DFT results

Compound, Case, Theory, Remark, Ionization potential (IP) [eV]
PtS2Se2Zr, 2D sheet, LDA, doubtful, 5.84